Simulation summary

DD-r2SCAN predicts that an Y substitutional on Al in alpha-aluminium oxide (ground-state configuration in each charge state) (remark: the supercell may bias an open shell's anisotropy; not checked against measurements) has a change in formation energy per unit tensile biaxial strain in the (001) plane for charge state +1 with the Fermi level at the valence band maximum of -383 meV/%, a lowest slope of formation energy vs. tensile strain among defect orientations, uniaxial stress along [100], charge +1, Fermi level at the valence band maximum of -156 meV/% and a maximum strain derivative of the defect formation energy over orientations, uniaxial tension along [100], charge state +1, Fermi level at the VBM of -108 meV/%.

RPBE gives a perfect crystal of hcp Ru (pulled normal to (10-12) at 0 K with the lateral lattice held and no shear, in its smallest cell, which allows no slip) (remark: not checked against measurements) an ideal tensile strength (maximum normal stress) of 35.6 GPa.

r2SCAN predicts that the Σ3 (77-2)/(1 1 10)[1-10] asymmetric tilt grain boundary in bcc Mo (remark: this method missed its lab check) has a grain boundary formation energy of 1.558 J/m² and an excess volume per area, ΔV/A of 0.18 Å.

rev-vdW-DF2//r2SCAN+rVV10 predicts that the reaction O-H* + HfCp(OMe)3 → O-Hf(C5H5)(OMe)2* + MeOH (with further changes of bonds; HfCp(OMe)3 = (cyclopentadienyl)trimethoxohafnium) on TiN(111) ending in a complete oxygen layer at the would-be nitrogen sites, with every third O atom bonded to H (simulation cell cross-section 0.93 nm²) (remark: not checked against measurements; other bonds change too) has a reaction energy to the fully separated products, referenced to the separated reactants of -1.22 eV and a product desorption energy of 0.16 eV.